DFT results

Formula  Space group  experimental value  Theory  Remark  Result
trigonal GaGe2SbTe5  P3m1  -  rVV10  -  volume 29.9 Å3/atom
austenite (Fe)  -  Fe (Im-3m): longitudinal speed of sound = 5.85 km/s (plate (bulk) velocity); Fe (phase not stated): transverse speed of sound = 3240 m/s (Armco iron (commercially pure)), Debye temperature = 470 K (mostly from low-temperature calorimetry)  PBEsol  not the ground state; doubtful  isotropic aggregate VP 7.803 km s⁻¹; transverse sound velocity vt of the polycrystalline aggregate 4.484 km s⁻¹; Debye temperature from elastic constants 691.7 K